DFT results

At the PBEsol level, ThPt2 [I4/mmm] shows a volume of 20.5 Å³/atom. According to PET-OMat-S (machine-learned potential), Eu2SeS3 [Imm2] has a volume of 25.5 Å³/atom.